Simulation summary

| crystal | symmetry | system | method | net magnetic moment of the simulation cell (spin only) [Bohr magnetons] | largest local magnetic moment (spin contribution) [Bohr magnetons] |
|---|---|---|---|---|---|
| BiGaO3 | P-1 | neutral point defect V_Bi, simulation box of 30 atoms | r²SCAN+D4 | 3 | 0.809 |